DFT results

[r2SCAN] ordered Cs0.5Rb0.5ZnSb (space group P-3m1): volume = 35.1 Å³ per atom